Calculated properties

HSE06 predicts that Cu<sub>5</sub>NiRh<sub>4</sub> [P3m1, trigonal] (lattice parameters set to Co<sub>4</sub>NiCu<sub>5</sub> values) has a calculated E<sub>g</sub> of 0.00 eV.

r2SCAN predicts that Ag<sub>8</sub>Ge [I4/mmm, tetragonal] (lattice parameters set to Pd<sub>8</sub>Ge values) has a bulk modulus B<sub>0</sub> of 224 GPa.

PBEsol gives Rb2NaAuH6 [I4/mmm] a stiffness matrix element C33 of 18.85 GPa, a stiffness matrix element C44 of 9.58 GPa, a ν (Hill average) of 0.207, a longitudinal wave velocity of the polycrystalline aggregate of 2.662 km/s, a transverse elastic wave velocity in the polycrystal of 1.619 km/s and a Debye temperature (elastic) of 208.3 K.

HSE06 gives Pb<sub>5</sub>STe<sub>5</sub>Zn [P3m1, trigonal] (lattice parameters set to Hg<sub>5</sub>ZnSTe<sub>5</sub> values) a calculated minimum vertical band gap of 0.632 eV.

HSE06 gives RbGdSeS [P2/m] (on the lattice of CsGdSeS) a calculated E<sub>g</sub> of 2.65 eV.

PBEsol gives Ca<sub>2</sub>O<sub>3</sub>Zn [P-3m1, trigonal] a calculated minimum vertical band gap of 3.247 eV.

r2SCAN gives Al<sub>3</sub>InSe<sub>2</sub>Te<sub>4</sub> [Imm2, orthorhombic] a theoretical density of 5.592 g cm⁻³, a mean NN distance of 2.818 Å, a lattice parameter along the a axis of 4.031 Å, a b of 5.934 Å, a c lattice constant of 21.45 Å and an average nearest-neighbor distance at the 6-coordinate Al site of 2.916 Å.

PBEsol gives Yb2CN2Cl2 [C2/m] (remark: without LO-TO splitting) a highest phonon wavenumber at q = 0 (without LO–TO splitting) of 2077 cm-1.